Computed values

[PBE+D3(BJ)] orthorhombic Sn5CdO6 (Pmm2, no. 25), +0.5% biaxial strain in the (001) plane: a = 3.874 Å, b-axis lattice constant = 11.46 Å, unit-cell parameter c = 4.660 Å, mass per unit volume = 6.436 g cm⁻³, mean nearest-neighbour distance = 2.200 Å, shortest Cd–neighbor distance in the first coordination shell = 2.243 Å
[DFT-PBEsol] tetragonal ordered Hf0.5Zr0.5O2 (I-4m2, no. 119), on the lattice of HfTiO4: calculated band-gap energy = 4.1 eV